Computed values

At the r2SCAN level, oxygen-site carbon adjacent to aluminum-site silicon (CO–SiAl) in alpha-aluminium oxide (q = -3) shows an average net Bader charge of 2 oxygen atoms at a distance of 2.1 Å from the defect centre of -1.71 e, a net atomic charge from Bader analysis for one Al atom 2.4 Å from the center of the defect of 2.47 e, a net atomic charge from Bader analysis for one Al atom 2.5 Å from the center of the defect of 2.46 e, an average net Bader charge of 2 oxygen atoms at a distance of 2.6 Å from the defect centre of -1.65 e, a net atomic charge from Bader analysis for one Al atom 2.7 Å from the center of the defect of 2.47 e and an average net Bader charge of 2 oxygen atoms at a distance of 2.9 Å from the defect centre of -1.69 e.